DFT results

LaNbO6SrZn (P1, triclinic) by MACE-MPA-0 (machine-learned potential) -> bulk modulus 130 GPa
CaCoGe2Ru (C2, monoclinic) by SevenNet-0 (machine-learned potential) -> bulk modulus 94 GPa
CuSeTl (P4/nmm, tetragonal) by DFT (LDA) -> bulk modulus 42 GPa
Al3CoCu3Pt (P4mm, tetragonal), in the CoPtNi3Al3 lattice by MACE-MPA-0 (machine-learned potential) -> bulk modulus 209 GPa
BrCl3Ta (C2/m, monoclinic) by DFT (LDA) -> bulk modulus 26 GPa
C3Hf6N (C2, monoclinic) by PET-OMAD-S (machine-learned potential) -> bulk modulus 174 GPa
ordered Mg0.25Hg0.75S0.5Se0.5 (R3m, rhombohedral) by MACE-MPA-0 (machine-learned potential) -> bulk modulus 44 GPa
GaMn6Si5Zr (P-6m2, hexagonal) by SevenNet-0 (machine-learned potential) -> bulk modulus 174 GPa
Cd2SeO (P-4m2) by PBEsol+U -> bulk modulus 69 GPa
W2Zr3 (I4/mmm, tetragonal), in the Ta3W2 lattice by DFT-HSE06 -> bulk modulus 210 GPa
AgCo4Ru5 (P4/mmm, tetragonal) by DFT-PBEsol -> bulk modulus 266 GPa
Hf3Pd (Pm-3n, cubic) by DFT-PBEsol -> bulk modulus 140 GPa
Pb3Pt2 (P-3m1, trigonal) by DFT-PBEsol -> bulk modulus 82 GPa
Al4SbAs3 (Amm2) by DFT-PBEsol -> bulk modulus 66 GPa
Ga2LiPSe2 (I-4m2, tetragonal) by PET-OMAD-S (machine-learned potential) -> bulk modulus 48 GPa
RaSSrTe (R3m, rhombohedral), in the BaSrSTe lattice by DFT-r2SCAN -> bulk modulus 45 GPa
K4CdZnSn2 (Cm) by PET-OMAD-S (machine-learned potential) -> bulk modulus 14 GPa
Au5Fe (Cmmm, orthorhombic) by PET-OMat-S (machine-learned potential) (remark: not the ground state) -> bulk modulus 133 GPa
Pb3Rb2Te5 (C2/m, monoclinic) by PET-MAD-S 1.6 (machine-learned potential) -> bulk modulus 19 GPa
AgK5O2Te (P4/mmm, tetragonal) by HISS -> bulk modulus 25 GPa
Ta3Zr (Fm-3m, cubic) by DFT-r2SCAN -> bulk modulus 166 GPa
Zr3NbCN3 (P4/mmm) by DFT-HSE06 -> bulk modulus 283 GPa
CaCd2S3 (C2/m, monoclinic) by HSE12 -> bulk modulus 74 GPa
HfInZr2 (P4/mmm, tetragonal) by PET-OMat-S (machine-learned potential) -> bulk modulus 93 GPa